DFT results

Task: estimate the vdW-DF3-opt1 result for a (10-11)-oriented surface of RuNi2Cu2 (No. 166) (slab thickness = 8.8 Å).
Answer: N(E) within ~0.2 eV of EF 1.181 states/eV per atom